Calculated properties

Crystal	Symmetry	Functional	Result	measured
Sr6HfSe8	Fm-3m	r²SCAN	density ρ 4.68 g/cm3; formation energy with respect to competing phases 14 meV atom⁻¹; E$_{coh}$ per atom 4.69 eV atom⁻¹	-
hexagonal CsTbO$_{2}$ (cesium terbium oxide)	#194	r2SCAN+rVV10	density ρ 7.30 g/cm3; formation energy with respect to competing phases -61 meV atom⁻¹	-
tetragonal RbSrNb$_{2}$O$_{6}$ (rubidium strontium niobium oxide)	#123	r2SCAN+rVV10	density ρ 5.79 g/cm3; formation energy with respect to competing phases -30 meV atom⁻¹; E$_{coh}$ per atom 6.35 eV atom⁻¹; D(E$_{F}$) 0.18 per eV per atom	-
Ca2FeN2	C2/m	r²SCAN	density ρ 3.49 g/cm3; formation energy with respect to competing phases -27 meV atom⁻¹; E$_{coh}$ per atom 4.58 eV atom⁻¹	-
monoclinic Y$_{5}$BS$_{4}$	#12	r²SCAN	density ρ 4.61 g/cm3; formation energy with respect to competing phases 14 meV atom⁻¹; E$_{coh}$ per atom 5.83 eV atom⁻¹; D(E$_{F}$) 0.27 per eV per atom	-
monoclinic In$_{4}$Se$_{3}$S	#8	r2SCAN+rVV10	density ρ 5.27 g/cm3; formation energy with respect to competing phases 6 meV atom⁻¹; E$_{coh}$ per atom 3.38 eV atom⁻¹	-
tetragonal intermetallic SrMgZnSn$_{2}$	#129	r²SCAN	density ρ 5.29 g/cm3; formation energy with respect to competing phases -24 meV atom⁻¹; E$_{coh}$ per atom 2.76 eV atom⁻¹; D(E$_{F}$) 0.24 per eV per atom	-
SrNb2O6	C2/c	r2SCAN+rVV10	density ρ 5.35 g/cm3; formation energy with respect to competing phases 69 meV atom⁻¹; E$_{coh}$ per atom 6.73 eV atom⁻¹	SrNb2O6 (monoclinic, P21/c): density 5.11 g/cm³ (298 K)
trigonal niobium subcarbide	#164	r²SCAN	density ρ 7.75 g/cm3; E$_{coh}$ per atom 7.41 eV atom⁻¹; D(E$_{F}$) 0.274 per eV per atom	density 7.85 g/cm³ (Mo2C type, x-ray); Nb2C (hexagonal, P63/mmc): cohesive energy 8.1 eV per atom (atomization energy from thermochemical data at 298 K)
NdBi3O6	R3	r2SCANh	density ρ 8.85 g/cm3; formation energy with respect to competing phases 102 meV atom⁻¹	-
orthorhombic ZrNbB$_{2}$ (zirconium niobium boride)	#38	r²SCAN	density ρ 6.86 g/cm3; formation energy with respect to competing phases 46 meV atom⁻¹; E$_{coh}$ per atom 6.91 eV atom⁻¹; D(E$_{F}$) 0.35 per eV per atom	-
orthorhombic Cu$_{2}$GeTeS$_{2}$	#44	r2SCAN+rVV10	density ρ 5.27 g/cm3; formation energy with respect to competing phases 25 meV atom⁻¹; E$_{coh}$ per atom 3.79 eV atom⁻¹	-
orthorhombic intermetallic SrRh$_{2}$Ga$_{3}$	#63	r²SCAN	density ρ 7.45 g/cm3; formation energy with respect to competing phases -24 meV atom⁻¹; E$_{coh}$ per atom 4.26 eV atom⁻¹; D(E$_{F}$) 0.36 per eV per atom	-
epsilon-VO(PO4)	Cc	r²SCAN	density ρ 3.29 g/cm3; formation energy with respect to competing phases -72 meV atom⁻¹; E$_{coh}$ per atom 5.59 eV atom⁻¹	-
cubic La$_{3}$ScO$_{6}$ (lanthanum scandium oxide)	#206	r²SCAN	density ρ 5.57 g/cm3; formation energy with respect to competing phases 119 meV atom⁻¹; E$_{coh}$ per atom 6.93 eV atom⁻¹	-
cobalt aluminum oxide spinel	-	r2SCAN+U	density ρ 4.41 g/cm3; formation energy with respect to competing phases -54 meV atom⁻¹	density 4.37 g/cm³ (cubic)
rhombohedral Fe$_{2}$Co$_{4}$GaSi (iron cobalt gallium silicide)	#166	r²SCAN	density ρ 8.28 g/cm3; formation energy with respect to competing phases -8 meV atom⁻¹; E$_{coh}$ per atom 4.82 eV atom⁻¹; D(E$_{F}$) 0.16 per eV per atom	-
monoclinic Al$_{2}$Te$_{4}$O$_{11}$	#14	r²SCAN	density ρ 5.03 g/cm3; formation energy with respect to competing phases -2 meV atom⁻¹; E$_{coh}$ per atom 4.52 eV atom⁻¹	-
HgNiF6	R-3	r2SCAN+U	density ρ 6.16 g/cm3; formation energy with respect to competing phases -39 meV atom⁻¹	-
rhombohedral Sb$_{2}$TeSe$_{2}$	#166	r2SCAN+rVV10	density ρ 6.05 g/cm3; formation energy with respect to competing phases 48 meV atom⁻¹; E$_{coh}$ per atom 2.87 eV atom⁻¹	-
monoclinic CuMgGaTe$_{3}$ (copper magnesium gallium telluride)	#8	r2SCAN+rVV10	density ρ 5.15 g/cm3; formation energy with respect to competing phases 38 meV atom⁻¹; E$_{coh}$ per atom 3.27 eV atom⁻¹	-
monoclinic Sc$_{4}$SbS$_{2}$	#12	r²SCAN	density ρ 3.95 g/cm3; formation energy with respect to competing phases 173 meV atom⁻¹; E$_{coh}$ per atom 4.93 eV atom⁻¹; D(E$_{F}$) 0.54 per eV per atom	-
monoclinic Na$_{2}$ZrTe$_{3}$ (sodium zirconium telluride)	#12	r²SCAN	density ρ 4.78 g/cm3; formation energy with respect to competing phases -46 meV atom⁻¹; E$_{coh}$ per atom 3.58 eV atom⁻¹	-
trigonal PbIr$_{2}$O$_{6}$ (lead iridium oxide)	#162	r²SCAN	density ρ 9.38 g/cm3; formation energy with respect to competing phases 73 meV atom⁻¹; E$_{coh}$ per atom 4.71 eV atom⁻¹; D(E$_{F}$) 0.35 per eV per atom	-